Computed values

Q: What does rev-vdW-DF2 give for the reaction Ti(cyclo[CCHCHCHCHCH])* → Ti* + cyclo[CCHCHCHCHCH]* on N/Ti-terminated TiN(100) (remark: this method missed its lab check; no saddle was found on the path; the top lies below the separated reactants or products)?
A: The maximum energy along the proposed reaction path, relative to the adsorbed reactant is 1.73 eV.